Computed values

ωB97M-V//r2SCAN+rVV10 predicts that the ligand transfer F* + AlCl(CH3)2 → CH3* + AlFCl(CH3), which hands CH3 to a top Sc atom (originally bonded to 5 F) on (100) ScF3 at the fivefold site (surface area of 1.62 nm² per cell) (remark: r2SCAN+rVV10 missed its lab check on barriers; a higher saddle may lie on the way; a lower path may exist; the barrier may be largely the molecule's release from another site) has an activation energy from the adsorbed state of 0.71 eV, a transition-state energy relative to the separated reactants of -1.62 eV and a barrier for the reverse step, starting from the adsorbed products of 0.21 eV.
HSE06-D3(BJ)//r2SCAN+rVV10 gives the reaction GeH4(g) → GeH3* + H* (dissociative adsorption) at the two atoms of one dimer (bare Ge and bare Ge) on clean germanium (001) 2×1 surface under an equibiaxial in-plane strain of +1.5% (A = 2.64 nm² per surface cell) (remark: r2SCAN+rVV10 missed its lab check on barriers) an activation energy from the adsorbed state of 0.68 eV, a transition-state energy relative to the separated reactants of 0.18 eV, a reverse activation barrier E_a(rev) of 1.92 eV and an energetic span of the reaction path (largest rise from any state to a later one) of 0.68 eV.
RPBE//r2SCAN+rVV10 gives the ligand transfer F* + SiBr4 → Br* + SiFBr3, which hands Br to a top Hf atom (originally bonded to 5 F and 1 O) on amorphous HfO2 with 6.7 F/nm² (surface area of 1.19 nm² per cell) (remark: r2SCAN+rVV10 missed its lab check on barriers; a higher saddle may lie on the way; one patch of a glass that a learned potential made; the barrier may be largely the molecule's release from another site; the surface is metastable, as it has a lower form) an activation energy from the adsorbed state of 0.76 eV, a transition-state energy relative to the separated reactants of 1.13 eV, a barrier for the reverse step, starting from the adsorbed products of 0.89 eV and an overall barrier including desorption (largest rise from any state to a later one) of 1.13 eV.
rev-vdW-DF2 on r2SCAN+rVV10 geometries predicts that the reaction Hf-O + H2O → Hf-OH + H-O of one molecule with one Hf-O bond in a-Hf2Si2O5N2 (at the bond with the lowest TS energy found) (remark: barely checked against measurements; a learned potential made the glass; probably about 0.2 eV too low, to judge by coupled cluster on molecules; the search is unsure in glasses with a metal; the attacked bond doesn't fully break) has an activation energy E_a from the lowest-energy pre-reaction state at the bond of 0.80 eV.